Calculated properties

OH-terminated amorphous HfO2 (6.7 OH nm⁻²), reaction [C5H9O2]* + HfCp(NMe2)3 → NMe2* + [C5H9O2]Hf(C5H5)(NMe2)2* (HfCp(NMe2)3 = (cyclopentadienyl)tris(dimethylamido)hafnium) at a full inhibitor layer of pivalic acid (bound by tBuCOOH + OH* → C5H9O2* + H2O; 3.3 per nm²), less one molecule per cell,, simulation cell cross-section 1.19 nm² / r2SCAN+rVV10 (remark: not checked against measurements; an unconfirmed saddle; one patch of a glass that a learned potential made) / E_TS − E(separated reactants) 0.88 eV / activation energy from the adsorbed state 1.96 eV
clean ruthenium (0001) surface, reaction Hf(NMe2)4 → Hf(NMe2)3* + NMe2* (Hf(NMe2)4 = tetrakis(dimethylamido)hafnium) at a full inhibitor layer of benzotriazole (bound by benzotriazole → C6H5N3*; 1.9 per nm²), simulation cell cross-section 1.57 nm² / rev-vdW-DF2//r2SCAN+rVV10 (remark: not checked against measurements; an unconfirmed saddle) / E_TS − E(separated reactants) -0.43 eV / activation energy from the adsorbed state 0.54 eV / change in transition-state energy on inhibition, inhibited minus uninhibited, most favourable site on each surface 2.12 eV
bare Cu(111), reaction Zr(NMe2)4 → Zr(NMe2)3* + NMe2* (Zr(NMe2)4 = tetrakis(dimethylamido)zirconium) at a full inhibitor layer of acetylacetone (enol) (bound by Hacac → C5H7O2* + ½ H2; 2.7 per nm²), 1.48 nm² cell / r2SCAN+rVV10 (remark: not checked against measurements; a higher saddle may lie on the way; from a constrained structure, not a true saddle; the inhibitors move aside, over an unknown barrier) / E_TS − E(separated reactants) 0.36 eV / activation energy from the adsorbed state 1.07 eV / change in transition-state energy on inhibition, inhibited minus uninhibited, most favourable site on each surface 1.86 eV
OH-terminated amorphous SiO2 (4.1 OH nm⁻²), reaction O-H* + Hf(NEtMe)4 → O-Hf(NEtMe)3* + HNEtMe (Hf(NEtMe)4 = tetrakis(ethylmethylamido)hafnium) at a full inhibitor layer of trimethoxy(propyl)silane (bound by Si(nPr)(OMe)3 + H* → SiC5H13O2* + CH4O; 2.8 per nm²), less one molecule per cell,, simulation cell cross-section 1.45 nm² / HSE06-D3(BJ)//r2SCAN+rVV10 (remark: not checked against measurements; from a constrained structure, not a true saddle; one patch of a glass that a learned potential made; the slab has a lower form) / E_TS − E(separated reactants) -0.93 eV
bare W(110), reaction Mo(CO)6 → Mo(CO)5* + CO* at a full inhibitor layer of trimethoxy(propyl)silane (bound by Si(nPr)(OMe)3 → SiC5H13O2* + CH2O* + ½ H2; 2.0 per nm²), less one molecule per cell,, 1.48 nm² cell / rev-vdW-DF2//r2SCAN+rVV10 (remark: not checked against measurements; from a constrained structure, not a true saddle; the reference layer relaxed to a lower form) / E_TS − E(separated reactants) -4.10 eV / change in transition-state energy on inhibition, inhibited minus uninhibited, most favourable site on each surface 0.74 eV
OH-terminated amorphous Al2O3 (7.2 OH nm⁻²), reaction [C2H5O]* + MoCl5 → Cl* + [C2H5O]MoCl4 at a full inhibitor layer of ethanol (bound by EtOH + OH* → C2H5O* + H2O; 5.4 per nm²), simulation cell cross-section 1.11 nm² / rev-vdW-DF2//r2SCAN+rVV10 (remark: not checked against measurements; from a constrained structure, not a true saddle; one patch of a glass that a learned potential made; the slab has a lower form) / E_TS − E(separated reactants) -0.34 eV / activation energy from the adsorbed state 0.47 eV
amorphous Si3N4 with surface densities of 4.3 NH2 and 4.3 NH per nm², reaction N-H* + Ru(dmpd)2 → N-Ru(dmpd)* + Hdmpd (Ru(dmpd)2 = bis(2,4-dimethylpentadienyl)ruthenium) at a full inhibitor layer of acetylacetone (enol) (bound by Hacac + NH2* → C5H7O2* + NH3; 3.4 per nm²), less one molecule per cell,, simulation cell cross-section 1.16 nm² / optB88-vdW//r2SCAN+rVV10 (remark: not checked against measurements; a higher saddle may lie on the way; its edge-sharing tetrahedra may be unusually reactive; one patch of a glass that a learned potential made; the slab has a lower form) / E_TS − E(separated reactants) 1.52 eV / activation energy from the adsorbed state 2.70 eV / change in transition-state energy on inhibition, inhibited minus uninhibited, most favourable site on each surface 1.47 eV
amorphous-phase Si2N2O, reaction Si-N + HF → Si-F + H-N of one molecule with one Si-N bond, lowest of all such bonds tested / r2SCAN on r2SCAN+rVV10 geometries (remark: barely checked against measurements; a learned potential made the glass; probably about 0.2 eV too low, to judge by coupled cluster on molecules; the molecule may have easier ways to react; the attacked bond doesn't fully break) / transition-state energy relative to the gas-phase molecule and pristine glass 0.14 eV